Computed values

Compound & Symmetry & Case & Theory & Remark & Density of electronic states g(E) within roughly 0.4 eV on either side of the Fermi level [states/eV per atom] \\
\hline
rhombohedral Hf1 Nb1 O8 Zr2 & R$\bar{3}$m & at 5 GPa & AM05 & doubtful & 0.313 \\